formula, space group, theory, total magnetic moment per atom [μB/atom]
C24H22CuN4O4, P-1, r2SCAN+rVV10, 0.0